Compound, Symmetry, Functional, Calculated E_g [eV]
Cd2SeTe, R3m, PBE+D3, 0.19